NiAs-type AlP (P63/mmc), Mn substituting for Al, 1 in 18
functional: HSE06 hybrid DFT
density of states within about 0.4 eV of the Fermi level: 0.124 states/eV per atom
spin polarisation near the Fermi level: 47.23 %
net spin moment of the cell: 3.596 μB
largest spin moment on one atom: 3.943 μB

YSc2InN (P4/mmm)
functional: r²SCAN+rVV10
density of states within about 0.4 eV of the Fermi level: 0.475 states/eV per atom